First-principles data

r²SCAN gives orthorhombic Mg2Cd2HgTe5 in Imm2, no. 44 (-0.8% (100) biaxial strain) a largest Hg–ligand distance in the first coordination shell of 2.845 angstrom and a relative change in the (100) interplanar spacing of 0.727 %.
HSE06 gives Be2Hg2STe3 in Pmm2 a largest Hg–ligand distance in the first coordination shell of 2.791 angstrom.
r²SCAN predicts that orthorhombic BeHgZnS3 in Imm2, no. 44 (+0.75% (100) biaxial strain) has a largest Hg–ligand distance in the first coordination shell of 2.548 angstrom and a relative change in the (100) interplanar spacing of -0.581 %.
HSE06+D3 gives monoclinic ordered HgBr1.5I0.5 in Cm, no. 8 (pressure: 0.5 GPa) a largest Hg–ligand distance in the first coordination shell of 2.634 angstrom and a ΔV/V of -6.909 %.
r²SCAN gives triclinic HgGaAlS3Se in P1, no. 1 a largest Hg–ligand distance in the first coordination shell of 2.638 angstrom.
r²SCAN predicts that Ag2HgSnS2Se2 in Fmm2 (-1.2% biaxial strain in the (001) plane) has a largest Hg–ligand distance in the first coordination shell of 2.666 angstrom and a relative change in the (001) interplanar spacing of 1.727 %.
HSE06 gives monoclinic Cu4Hg2SiGeS8 in Pm, no. 6 (uniaxial strain ∥ [100]: +1%) a largest Hg–ligand distance in the first coordination shell of 2.594 angstrom and an average transverse strain of -0.269 %.
HSE06+D3 gives orthorhombic H2HgNCl in Pmma, no. 51 (uniaxial strain ∥ [010]: +0.5%) a largest Hg–ligand distance in the first coordination shell of 2.085 angstrom.